| Compound | Case | Method | Remark | Result |
|---|---|---|---|---|
| Cl at a (20-21)[1-210] STGB in hcp Ru | 1.39 solutes per nm² of boundary | r²SCAN | this method missed its lab check | lowest segregation energy E_seg,min with respect to the most stable solute site in bulk Ru (negative if bound) -1.48 eV |
| interfacial diffusion of B at the Ru(0001)/TiN(111) coincidence interface with N-terminated TiN | domain-matched at 16:13 surface unit cells, 13.9° twist, TiN carrying strains of 0.3% and 0.3% | GGA-PBEsol | the same calculation in r2SCAN missed its lab check; an idealized interface | segregation energy from the energetically most favorable site in bulk ruthenium (negative if exothermic) -1.16 eV |